Computed values

interstitial H in loosely packed, low-density amorphous InGaZnO4 (4.75 g/cm³), N = 168 atoms, sample 5; HSE06 (relaxed in HSE06) (remark: a learned potential made the glass; the activation energy is too high, to judge by measurements); long-range migration barrier from the deepest site (charge +1): 1.59 eV
hydrogen-doped P6₃mc ZnO with 2.08% substitution on the oxygen sublattice (8.8×10²⁰ dopant atoms/cm³), periodic array of neutral dopants, at the undoped r2SCAN lattice, a competing form, site symmetry m; r²SCAN (remark: not checked against measurements); energy relative to the preferred form with site symmetry 3m: 0.00 eV; mean nearest-neighbor distance of H: 2.030 Å; shortest nearest-neighbor distance of H: 1.942 Å; longest nearest-neighbor distance of H: 2.252 Å; displacement of H from the lattice site: 0.10 Å
cyclo-[C(CHCH3)CHCHCHCH] on Si-terminated CoSi2(111); rev-vdW-DF2; shortest bond from adsorbate C to surface Si: 1.96 Å; shortest bond from adsorbate C to surface Co: 2.29 Å; longest C-C bond length within the adsorbate: 1.52 Å
pristine amorphous HfO2 surface, ligand transfer O* + SOCl2 → O-SOCl* + Cl*, which hands Cl to a top Hf atom (originally bonded to 5 O), simulation cell with a 1.19 nm² cross-section parallel to the surface; r²SCAN+rVV10 (remark: not checked against measurements; one patch of a glass that a learned potential made); adsorption energy before reaction (negative if bound): -1.11 eV; reaction energy (from the separated reactants to the product): -3.68 eV
dissociation of adsorbed HCO into adsorbed CO and H on Mo(110); rev-vdW-DF2 (remark: this method missed its lab check); activation barrier from the adsorbed reactant: 0.67 eV
the reaction Ru(Me-amd)2(CO)2* → Ru(Me-amd)2(CO)* + CO* on Ru(0001), Me-amd: N,N'-dimethylacetamidinate; optB88-vdW//rev-vdW-DF2 (remark: this method puts whole depositions too far uphill); reaction energy (each species adsorbed separately): -1.39 eV
methylated amorphous SiO2 (a model of SiOCH), with 2.8 Si-CH3 and 1.4 OH per nm², reaction O-H* + HfCp2Me2 → O-Hf(C5H5)2Me* + CH4 (HfCp2Me2 = bis(cyclopentadienyl)dimethylhafnium), 1.45 nm² cell, gas at 10 Pa; transition-state theory on HSE06-D3(BJ)//r²SCAN+rVV10 (remark: r2SCAN+rVV10 missed its lab check on sticking probabilities; one patch of a glass that a learned potential made; the slab may have a lower form); log10 of the net rate per site in s⁻¹, ignoring competing reactions (150 °C): 1.5; log10 of the net rate per site in s⁻¹, ignoring competing reactions (250 °C): 0.7; log10 of the net rate per site in s⁻¹, ignoring competing reactions (350 °C): 0.1; log10 of the net rate per site in s⁻¹, ignoring competing reactions (450 °C): -0.3
hexagonal GaN, substitutional Li impurity at the Ga site (LiGa), charge -1, spin 1/2, about C3v symmetry, nucleus: N with 3 Ga at 1.94 Å, with the most spin; HSE; isotropic ¹⁴N hyperfine coupling a: 30.0 MHz; axial ¹⁴N hyperfine coupling b (A∥ = a + 2b): 36.6 MHz; quadrupole coupling eQVzz/h of ¹⁴N: 4.31 MHz; field-gradient asymmetry η: 0.00; net spin on the atom (in its Voronoi cell): 0.789 electrons; net s spin on the atom (in its PAW sphere): 0.021 electrons
exchange reaction RuF5(g) + AlH3(g) → RuHF4(g) + AlH2F(g); PW6B95-D3(BJ)//ωB97X-D3(BJ) (remark: not checked against measurements; part of the path wasn't followed, so the barrier may be higher); transition-state enthalpy at 298 K (relative to the separated reactants, quartet path): -43.0 kJ/mol
CH4* → CH3* + H* on Al-precovered Al/Ni-terminated NiAl(110) (12.8 Al/nm²), 0.94 nm² of surface per periodic cell; harmonic transition-state theory on RPBE//rev-vdW-DF2 (remark: the surface itself rearranges); log10 of the backward rate constant in s⁻¹ (300 °C, per site at unit coverages): 0.2
a free-standing (111) film of 5 cation layers cut from polar orthorhombic (Pca21) ZrO2, polar axis c, with 1 HCl taken up on each face per 46 Å² cell; r²SCAN+rVV10 (remark: not checked against measurements; it may have no barrier to the lower form; sensitive to the arrangement of H; only metastable; the k-mesh can miss a band edge); ionisation energy (polarization's positive face): 5.30 eV; ionisation energy (polarization's negative face): 7.81 eV; electron affinity (polarization's positive face): 2.60 eV; electron affinity (polarization's negative face): 5.11 eV; calculated band gap (counting any surface states): 2.7 eV
rock-salt GaN co-doped with 25 at.% Zn and 25 at.% Hf (cation basis), relaxed lattice parameters and positions (zero stress), one Ga24Zn12Hf12N48 SQS, no configurational averaging; HSE06 on r²SCAN+rVV10 geometries (remark: the same calculation in r2SCAN+rVV10 missed its lab check); energy relative to the wurtzite phase: 401.0 meV per formula unit
pair of neutral Br and Cd atoms in vacuum, lowest state identified, atoms colliding head-on, vs. initial relative kinetic energy; scalar-relativistic Hartree-Fock (remark: not checked against measurements); distance of closest approach (at 1000 eV): 0.663 Å; distance of closest approach (at 3000 eV): 0.4697 Å
Al (Fm-3m), freestanding 1.83 nm (110) film, at 300 K, for charge transport in the [001] direction in a slab of 13 atomic planes; r²SCAN (remark: not checked against measurements); ballistic conductance per width (Fermi level shifted by -0.2 eV): 26.5 G₀/nm; ballistic conductance per width (Fermi level shifted by -0.1 eV): 27.6 G₀/nm; ballistic conductance per width (Fermi level shifted by +0.1 eV): 29.5 G₀/nm; ballistic conductance per width (Fermi level shifted by +0.2 eV): 29.6 G₀/nm
InP (F-43m) with Bi on 1.56% of the P sites (3.1×10²⁰ cm⁻³), periodic array of neutral dopants, at the undoped r2SCAN+rVV10 lattice, no spin-orbit coupling; LAK on r²SCAN geometries (remark: not checked against measurements); shift of the valence band edge on doping (aligned at the host's cores): 0.110 eV; spectral weight kept by the valence band edge: 76 %; share of the valence band edge on Bi: 12 %; shift of the conduction band edge on doping (aligned at the host's cores): 0.005 eV; spectral weight kept by the conduction band edge: 99 %; share of the conduction band edge on Bi: 0.5 %
coherently strained Au on Nb(100); r²SCAN+rVV10 (remark: this method missed its lab check on wetting); energy per atom to add monolayer 1 from the unstrained bulk metal (negative if it wets): -1.00 eV; energy per atom to add monolayer 2 from the unstrained bulk metal: -0.22 eV; energy per atom to add monolayer 3 from the unstrained bulk metal: 0.12 eV; change in surface energy from the first monolayer, against the bulk metal: -1.48 J/m²; binding energy per atom of the first monolayer against free atoms (positive if bound): 4.82 eV; energy per atom to bury the first monolayer under the substrate's top layer: 1.39 eV
diamond cubic Si (Fd-3m), S on Si's site next to interstitial Cl, charge 0, spin 1/2, about Cs symmetry, nucleus: Si with 4 Si at 2.35 to 2.36 Å, 3.4 Å from the atom with the most spin; PBEsol on HSE06 geometries; net spin on the atom (in its Voronoi cell): 0.024 electrons
dissociation of adsorbed CH2OH into adsorbed CHOH and H on Rh(111); rev-vdW-DF2 (remark: not checked against measurements); reaction energy (each species adsorbed separately): -0.22 eV
MgAu2Ga (P63/mmc), (11-20) single crystal, transport along [1-100], fully diffuse surface scattering (p = 0); r²SCAN + a Boltzmann size-effect model (remark: not checked against measurements; its bulk resistivity comes from a calculation that missed its lab check); thin-film resistivity at 295 K (5 nm thick): 14.1 μΩ cm; thin-film resistivity at 295 K (10 nm thick): 11.0 μΩ cm; thin-film resistivity at 295 K (20 nm thick): 9.04 μΩ cm
non-crystalline Al2O3, reaction Al-O + H2S → Al-SH + H-O of one molecule with one Al-O bond, one typical bond, r = 1.75 Å, θ(Al–O–Al) = 123°/132° to it, nearest neighbors of attacked Al: 4 O, of leaving O: 3 Al; transition-state theory on r²SCAN+rVV10 (remark: not checked against measurements; a learned potential made the glass; other bonds change too; the search is unsure in glasses with a metal; the attacked bond doesn't fully break; no tunnelling or back reaction); log10 of the rate per bond in s⁻¹ (in equilibrium with the gas at 1 bar, 400 °C): -28.5; log10 of the rate per bond in s⁻¹ (in equilibrium with the gas at 1 bar, 900 °C): -14.5
4H-SiC (P63mc), Fe interstitial (Fe_i), 4H polytype, charge 0, spin 1, about C3v symmetry, nucleus: Si with 4 C at 1.87 to 1.94 Å and 1 Fe at 2.33 Å, 2.33 Å from the atom with the most spin, mean of 3 alike; DD-PBE0 on HSE06 geometries (remark: the isotropic part lacks core polarization); isotropic ²⁹Si hyperfine coupling a: -0.22 MHz; axial ²⁹Si hyperfine coupling b (A∥ = a + 2b): -1.52 MHz
a-TiO2 with an OH site density of 4.1 sites/nm², reaction [C4H9O3P]H* + MoCl5 → [C4H9O3P]MoCl4* + HCl at a full inhibitor layer of butylphosphonic acid (bound by BuPO3H2 + OH* → PC4H10O3* + H2O; 3.4 per nm²), less one molecule per cell,, in-plane cell area 1.46 nm², pressure of the gas 10 Pa; transition-state theory on r²SCAN+rVV10 (remark: not checked against measurements; from a constrained structure, not a true saddle; one patch of a glass that a learned potential made; the products lie above the transition state; the reference layer relaxed to a lower form; with estimated vibrations); Arrhenius activation energy of the reaction from the adsorbed state (400 °C): 0.62 eV; log10 of the prefactor of the reaction from the adsorbed state in s⁻¹ (400 °C): 13.2; log10 of the rate constant of the reaction from the adsorbed state in s⁻¹ (400 °C): 8.5; log10 of the reaction probability per collision (400 °C): -1.6
gas-phase reaction GaMe2(OiPr) + NH3 → GaMe2(NH2) + iPrOH; r²SCAN-D4//PBE0-D3(BJ) (remark: not checked against measurements; the saddle lies below the separated products; the reactants first form a complex; the barrier from the reactants' complex may be much higher); activation enthalpy at 298 K (one step, from separated reactants): -28.1 kJ/mol
reaction Ti(N(CH3)2)4* → Ti(CH3NCH2)(N(CH3)2)3* + H* on Si-terminated C54-TiSi2(111) precovered with 17.6 Ti per nm², 1.82 nm² of surface per periodic cell; harmonic transition-state theory on rev-vdW-DF2 (remark: this method missed its lab check on clean surfaces' barriers; the program warned about an electronic state; the barrier may be too high, as the path starts above the reactants' lowest state; may be too fast, as any rise to the separated fragments isn't counted); log10 of the forward rate constant in s⁻¹ (200 °C): 9.2; log10 of the forward rate constant in s⁻¹ (300 °C): 9.7; log10 of the forward rate constant in s⁻¹ (400 °C): 10.1